Computed values

| Formula | Method | Interface separation energy [J/m2] | Minimum interfacial distance [Å] | Contact potential difference (CPD) [eV] |
|---|---|---|---|---|
| P4/mmm CoPt(100) on Fm-3m NiSi2(110) | r2SCAN+rVV10 | 4.08 | 2.49 | 0.03 |